Simulation summary

[LAK on r²SCAN geometries] a-InGaZnO4 cooled at a rate of 270 × 10¹² K/s, Ga atom (bonded to 4 O at 1.80 to 1.94 Å), defect-free, melt-quenched sample 3 (remark: such values missed their lab check; a learned potential made the glass): C_Q(⁷¹Ga) = 20.7 MHz